Computed values

[r2SCAN+rVV10] a rearranged form of fluorinated rutile TiO2(110), with terminal F and bridging F, after replacing 0.9 O per nm² by 2 F each, 1.15 nm² cell (remark: from a provisional projection; sensitive to the slab's thickness): mean ICOHP for F-Ti pairs where the added F binds to 1 Ti = -6.83 eV, average covalent bond order ICOBI between F and Ti for newly added F bonded to 1 Ti = 1.03
[r2SCAN+rVV10] TiN(111), with a full layer of O in the places of the next N, after adsorbing 19.4 F per nm², 0.93 nm² surface cell (remark: a rebuilt layer, which a real surface needn't reach; from a provisional projection): mean ICOHP for F-Ti pairs where the added F binds to 2 Ti = -3.25 eV, average covalent bond order ICOBI between F and Ti for newly added F bonded to 2 Ti = 0.41